β-phase Ga2O3 (C2/m) at a doping level of 1.6×10²¹ cm⁻³ (Bi substituting for 4.17% of the Ga atoms), neutral dopants in a periodic supercell, site with 6 O neighbours, lattice fixed at the undoped host's r2SCAN values, site symmetry m / r2SCAN (remark: not checked against measurements) / interatomic distance from Bi averaged over its first nearest neighbors (1NN) 2.282 Å / shortest Bi nearest-neighbor distance 2.208 Å / longest Bi nearest-neighbor bond length 2.354 Å / Bi displacement from the substitutional site 0.23 Å / mean nearest-neighbour distance at the substitution site in the pristine host 1.998 Å / mean lattice strain Δa/a on cell relaxation 0.883 %